According to HSE06 on r²SCAN geometries, a Ga atom (bonded to 4 O; 2.23 Å from the defect) at interstitial H (charge -1; as a hydroxyl; nearest metals Ga at 2.2 Å, Zn at 2.4 Å, In at 2.7 Å, Ga at 2.8 Å and Zn at 2.9 Å) in InGaZnO4 (amorphous, low density, 5.53 g/cm³) (remark: such values missed their lab check; a learned potential made the glass; metals trap two of the electrons, and in HSE06 such forms are almost never as stable as charge +1; includes a lasting rearrangement of the glass; the sign means little, as η is near 1) has a ⁷¹Ga quadrupolar coupling constant C_Q of -15.9 MHz.